DFT results

DFT-r2SCAN predicts that a Ga atom (bonded to 4 O; 2.84 Å from the defect) at interstitial H (charge -1; as H on metal; nearest metals Zn at 1.6 Å, Zn at 1.8 Å, Ga at 2.8 Å, Zn at 2.9 Å and Zn at 2.9 Å) in amorphous Ga-Zn oxide (Ga:Zn = 1:1) (remark: not checked against measurements; a learned potential made the glass; usually not the lowest form at this charge; without the cell's charged background, about 0.2 eV higher per unit of positive charge; with the core hole its sign may differ) has an initial-state contribution to the Ga 1s binding energy shift from the average over Ga atoms in the defect-free film of 0.17 eV and an initial-state gallium 1s core-electron binding energy minus that of the same atom without the defect of -0.05 eV.
DFT-r2SCAN predicts that a Ga atom (with a share of the trapped electrons; neighbours O at 1.85, 1.90 and 1.93 Å; nearest metal Ga at 2.48 Å; 1.8 Å from the defect) at an O vacancy (charge 0; the missing O was bonded to 1 In and 2 Ga; nearest metals Ga at 1.5 Å, Ga at 1.8 Å, In at 2.9 Å, In at 2.9 Å and Zn at 3.2 Å) in a-InGaZnO (In:Ga:Zn = 1:2:1) (remark: not checked against measurements; a learned potential made the glass; with the core hole its sign may differ) has an initial-state contribution to the Ga 1s binding energy shift from the average over Ga atoms in the defect-free film of 0.02 eV and an initial-state gallium 1s core-electron binding energy minus that of the same atom without the defect of 0.10 eV.
DFT-r2SCAN gives a Ga atom (bonded to 4 O; 3.90 Å from the defect) at interstitial H (charge -1; as a hydroxyl; nearest metals Ga at 2.6 Å, Ga at 2.6 Å, Ga at 2.7 Å, Ga at 2.8 Å and Ga at 3.0 Å) in In-Ga-O in the amorphous phase (In:Ga at. ratio 1:5) (remark: not checked against measurements; a learned potential made the glass; metals trap two of the electrons, and in HSE06 such forms are almost never as stable as charge +1; includes a lasting rearrangement of the glass; without the cell's charged background, about 0.2 eV higher per unit of positive charge; with the core hole its sign may differ) an initial-state contribution to the Ga 1s binding energy shift from the average over Ga atoms in the defect-free film of 0.17 eV and an initial-state gallium 1s core-electron binding energy minus that of the same atom without the defect of 0.03 eV.
DFT-r2SCAN gives a Ga atom (bonded to 4 O; 3.93 Å from the defect) at an O vacancy with one H 3.4 Å away (charge -1; as H on metal; the missing O was bonded to 3 In and 1 Ga; the metals nearest to the vacant site are In at 1.5 Å, In at 2.0 Å, Ga at 2.2 Å, In at 3.3 Å and Ga at 3.6 Å) in In-Ga-O in the amorphous phase (In:Ga at. ratio 1:1) (remark: not checked against measurements; a learned potential made the glass; metals trap two of the electrons, and in HSE06 such forms are almost never as stable as charge +1; without the cell's charged background, about 0.2 eV higher per unit of positive charge; with the core hole its sign may differ) an initial-state contribution to the Ga 1s binding energy shift from the average over Ga atoms in the defect-free film of -0.17 eV and an initial-state gallium 1s core-electron binding energy minus that of the same atom without the defect of -0.17 eV.
DFT-r2SCAN gives a Ga atom (bonded to 5 O; 3.16 Å from the defect) at interstitial H (charge -1; as H on metal; nearest metals Ga at 1.6 Å, Ga at 2.8 Å, Ga at 2.9 Å, Ga at 3.0 Å and Ga at 3.2 Å) in Ga2O3 (amorphous) (remark: not checked against measurements; a learned potential made the glass; usually not the lowest form at this charge; without the cell's charged background, about 0.2 eV higher per unit of positive charge; with the core hole its sign may differ) an initial-state contribution to the Ga 1s binding energy shift from the average over Ga atoms in the defect-free film of -0.53 eV and an initial-state gallium 1s core-electron binding energy minus that of the same atom without the defect of -0.10 eV.
DFT-r2SCAN predicts that a Ga atom (neighbours O at 1.95, 1.98, 2.07, 2.12 and 2.13 Å; H at 1.71 Å; nearest metal Ga at 2.69 Å; 1.71 Å from the defect) at an O vacancy holding two H (charge 0; as two H on metals; the missing O was bonded to 3 Ga; nearest metals Ga at 1.7 Å, Ga at 1.9 Å, Ga at 2.1 Å, Zn at 2.9 Å and Ga at 3.0 Å) in Ga-Zn-O in the amorphous phase (Ga:Zn at. ratio 5:1) (remark: not checked against measurements; a learned potential made the glass; with the core hole its sign may differ) has an initial-state contribution to the Ga 1s binding energy shift from the average over Ga atoms in the defect-free film of -0.01 eV and an initial-state gallium 1s core-electron binding energy minus that of the same atom without the defect of 0.14 eV.
DFT-r2SCAN predicts that a Ga atom (bonded to 4 O; 3.20 Å from the defect) at an O vacancy (charge +2; the missing O was bonded to 2 In, 1 Ga and 1 Zn; nearest metals Zn at 2.2 Å, Ga at 2.3 Å, In at 2.5 Å, In at 2.5 Å and Ga at 3.2 Å) in a-InGaZnO (In:Ga:Zn = 4:1:1) (remark: not checked against measurements; a learned potential made the glass; includes a lasting rearrangement of the glass; without the cell's charged background, about 0.2 eV higher per unit of positive charge; with the core hole its sign may differ) has an initial-state contribution to the Ga 1s binding energy shift from the average over Ga atoms in the defect-free film of -0.15 eV and an initial-state gallium 1s core-electron binding energy minus that of the same atom without the defect of -0.18 eV.
DFT-r2SCAN predicts that a Ga atom (bonded to 5 O; 3.66 Å from the defect) at an O vacancy (charge +2; the missing O was bonded to 2 In and 1 Zn; nearest metals In at 2.3 Å, Zn at 2.6 Å, Zn at 2.8 Å, In at 2.9 Å and Zn at 3.2 Å) in a-InGaZnO (In:Ga:Zn = 2:1:2) (remark: not checked against measurements; a learned potential made the glass; without the cell's charged background, about 0.2 eV higher per unit of positive charge; with the core hole its sign may differ) has an initial-state contribution to the Ga 1s binding energy shift from the average over Ga atoms in the defect-free film of 0.22 eV and an initial-state gallium 1s core-electron binding energy minus that of the same atom without the defect of 0.09 eV.
DFT-r2SCAN gives a Ga atom (bonded to 4 O; to 5 O without the defect; 2.40 Å from the defect) at an O vacancy (charge 0; the missing O was bonded to 1 In and 2 Ga; nearest metals In at 1.3 Å, Ga at 1.8 Å, Ga at 2.4 Å, In at 3.3 Å and Zn at 3.5 Å) in a-InGaZnO (In:Ga:Zn = 2:3:1) (remark: not checked against measurements; a learned potential made the glass; with the core hole its sign may differ) an initial-state contribution to the Ga 1s binding energy shift from the average over Ga atoms in the defect-free film of -0.01 eV and an initial-state gallium 1s core-electron binding energy minus that of the same atom without the defect of 0.36 eV.
DFT-r2SCAN gives a Ga atom (with a share of the trapped electrons; neighbours O at 1.84, 1.96 and 1.97 Å; nearest metal Zn at 2.44 Å; 1.64 Å from the defect) at an O vacancy holding one H (charge -1; as H on metal; the missing O was bonded to 2 Ga and 2 Zn; nearest metals Ga at 1.6 Å, Zn at 1.7 Å, Zn at 2.0 Å, Ga at 2.5 Å and Zn at 3.4 Å) in amorphous InGaZnO4 (cooled at 3 K/ps) (remark: not checked against measurements; a learned potential made the glass; it may ionize in a larger cell; metals trap two of the electrons, and in HSE06 such forms are almost never as stable as charge +1; without the cell's charged background, about 0.2 eV higher per unit of positive charge; with the core hole its sign may differ) an initial-state contribution to the Ga 1s binding energy shift from the average over Ga atoms in the defect-free film of -0.20 eV and an initial-state gallium 1s core-electron binding energy minus that of the same atom without the defect of -0.23 eV.
DFT-r2SCAN gives a Ga atom (bonded to 4 O; 3.15 Å from the defect) at interstitial H (charge -1; as H on metal; nearest metals Ga at 1.5 Å, Ga at 2.5 Å, Ga at 2.8 Å, Ga at 3.0 Å and Ga at 3.1 Å) in amorphous Ga-Zn oxide (Ga:Zn = 2:1) (remark: not checked against measurements; a learned potential made the glass; usually not the lowest form at this charge; without the cell's charged background, about 0.2 eV higher per unit of positive charge; with the core hole its sign may differ) an initial-state contribution to the Ga 1s binding energy shift from the average over Ga atoms in the defect-free film of -0.08 eV and an initial-state gallium 1s core-electron binding energy minus that of the same atom without the defect of 0.00 eV.
DFT-r2SCAN predicts that a Ga atom (bonded to 5 O; 2.38 Å from the defect) (the higher in shift of 2 such) at interstitial H (charge +1; as a hydroxyl; nearest metals Ga at 2.4 Å, Ga at 2.4 Å, Zn at 2.4 Å, Ga at 2.8 Å and Zn at 3.1 Å) in a-InGaZnO (In:Ga:Zn = 1:4:1) (remark: not checked against measurements; a learned potential made the glass; without the cell's charged background, about 0.2 eV higher per unit of positive charge; with the core hole its sign may differ) has an initial-state contribution to the Ga 1s binding energy shift from the average over Ga atoms in the defect-free film of 0.25 eV and an initial-state gallium 1s core-electron binding energy minus that of the same atom without the defect of 0.32 eV.